Task: estimate the ωB97M-V//ωB97X-D3(BJ) result for gaseous AlCl3(thf) (name: trichloro(tetrahydrofuran)aluminium).
Answer: weight of Cl-centered 3p orbitals in the vertical-ionization hole orbital 100 % and rms radius of the hole orbital for vertical ionization 2.3 angstrom

Task: estimate the HSE result for V_O defect in the interface region of a-HfO₂ on a-In₂O₃ (0.7 Å into the amorphous HfO2 from interface 2, total charge 0, reaction: the O vacancy + H2 → 2 H on its cations) (remark: one path at one site in one model; the H2 is bound to the site; may include a change elsewhere in the stack; not checked against measurements).
Answer: barrier height for the reverse reaction 1.06 eV

Q: What does detailed balance with unit sticking on optB88-vdW//rev-vdW-DF2 give for CO2 adsorbed on Si-terminated IrSi(011) (axes b < a < c) (remark: the same calculation in rev-vdW-DF2 missed its lab check on binding energies)?
A: The log10(k_des/s⁻¹) at 200 °C is 6.6, the log10(k_des/s⁻¹) at 300 °C is 8.2 and the log10(k_des/s⁻¹) at 400 °C is 9.4.

Task: estimate the optB88-vdW//rev-vdW-DF2 result for CH₂CCHC(CH₂)OH_ad → CH₂CCHC(CH₂)O_ad + H_ad on the (010) facet of ScSi terminated by both Sc and Si (axis lengths c < a < b) (remark: not checked against measurements).
Answer: reaction energy E_rxn, non-interacting separate adsorbates -1.23 eV